Computed values

Na4TeO5 (P-1, #2); DFT (PBE); computed VBM–CBM gap 2.0 eV
intermetallic AuBiIn (F-43m, #216); DFT (PBEsol); computed VBM–CBM gap 0.0 eV